Calculated properties

Sc6Cu5Ge [No. 71]; r2SCAN; energy of formation -0.37 eV per atom
rocksalt GaTe; r2SCAN; energy of formation -0.22 eV per atom [experimental value: GaTe (C2/m): formation enthalpy = -78.8 kJ/mol (298 K, calorimetry)]
CsI4 [No. 14]; G₀W₀@r²SCAN (with r²SCAN's spin-orbit coupling added); calculated least direct gap by G0W0 with spin-orbit coupling 3.03 eV; calculated excess of the least direct gap over the band gap by G0W0 with spin-orbit coupling 0.02 eV
Be15SnTe8S8 [No. 5], carriers: holes; HSE06 with spin-orbit coupling where it matters, at 300 K; density-of-states mass of the holes in HSE06 2.13 mₑ
Bi3InTe6 [No. 160]; HSE06+D3; net moment 0.00 μB per atom
Ti2SnO6 [P-31m], start: r²SCAN; GW (G₀W₀@r²SCAN); calculated band gap 3.69 eV
Nb2Se [C2/m], (001) surface; RPBE; adsorption energy of whole H2O in RPBE -0.31 eV
Mg4Cu [No. 12]; OFR2; net moment 0.00 μB per atom
Ti(SO3)2 [No. 147], non-spin-polarized; r2SCAN; volume 14.0 Å³ per atom
Sc2Se2S [No. 70]; r²SCAN+rVV10; net moment 0.00 μB per atom
W2Al [P-3m1], (10-11) surface; r2SCAN; surface energy 2.84 J/m²
SrRu2Sb2 [I4/mmm], (105) surface; PBEsol; surface energy 0.96 J/m²